Simulation summary

We ran ωB97M-V//ωB97X-D3(BJ) on the gas-phase dissociative ionization e⁻ + WCp2H → WCp2 + H⁺ + 2 e⁻ (remark: not checked against measurements) and found that its thermochemical threshold at 0 K is 16.44 eV.